First-principles data

- Tl2In3Br5 [C2/m]: r²SCAN + SOC Eg (r2SCAN+SOC) 1.50 eV
- cubic ordered Sn₀.₅Si₀.₅F₃ [Fm3̄m]: r²SCAN + SOC Eg (r2SCAN+SOC) 5.25 eV
- monoclinic C₈H₈F₆N₂O₄S₂ [Cc]: r²SCAN + SOC Eg (r2SCAN+SOC) 4.81 eV
- rhombohedral Au₃BaKH₆ [R3]: r²SCAN + SOC Eg (r2SCAN+SOC) 2.56 eV